1. ScTaZnAs in Pmmn: r²SCAN near-Fermi-level density of states (DOS, window half-width ≈ 0.2 eV) 0.419 states/eV per atom
2. Eu6AgIn in P-6m2: GGA-PBEsol (remark: doubtful) near-Fermi-level density of states (DOS, window half-width ≈ 0.2 eV) 1.353 states/eV per atom, spin polarization ratio near the Fermi energy 38.76 %
3. WNbC in P3m1, on the lattice of TaNbC: AM05 near-Fermi-level density of states (DOS, window half-width ≈ 0.2 eV) 0.381 states/eV per atom, avg. Fermi velocity v_F 6.189 10⁵ m/s
4. cubic perovskite BaPbO3: GGA-PBE (remark: doubtful) near-Fermi-level density of states (DOS, window half-width ≈ 0.2 eV) 0.147 states/eV per atom
5. Cr2AlNbSe6 in R3, +1.5% biaxial strain in the (0001) plane, other dimensions held: r²SCAN near-Fermi-level density of states (DOS, window half-width ≈ 0.2 eV) 0.255 states/eV per atom, spin polarization ratio near the Fermi energy -95.36 %, largest on-site spin moment 2.943 μ_B
6. Ga3Li in Pm-3m, on the lattice of Ga3Ge: GGA-PBE (remark: doubtful) near-Fermi-level density of states (DOS, window half-width ≈ 0.2 eV) 0.454 states/eV per atom, avg. Fermi velocity v_F 10.15 10⁵ m/s
7. GaPbO2 in P6_3/mmc: GGA-PBE near-Fermi-level density of states (DOS, window half-width ≈ 0.2 eV) 0.456 states/eV per atom
8. NbAsBr in P3m1: rev-vdW-DF2 near-Fermi-level density of states (DOS, window half-width ≈ 0.2 eV) 0.796 states/eV per atom
9. IrRh2NiAl4 in Pmm2: GGA-PBE near-Fermi-level density of states (DOS, window half-width ≈ 0.2 eV) 0.420 states/eV per atom
10. Mg3Ir in P63/mmc: r²SCAN near-Fermi-level density of states (DOS, window half-width ≈ 0.2 eV) 0.303 states/eV per atom
11. ordered Sn0.25Ge0.75 in P6_3mc, +3% uniaxial strain along [0001]: r²SCAN near-Fermi-level density of states (DOS, window half-width ≈ 0.2 eV) 0.049 states/eV per atom, energy relative to the unstrained structure 8.794 meV/atom, σ (uniaxial, tension positive) 3.685 GPa
12. PbSi7 in R3m: GGA-PBEsol near-Fermi-level density of states (DOS, window half-width ≈ 0.2 eV) 0.150 states/eV per atom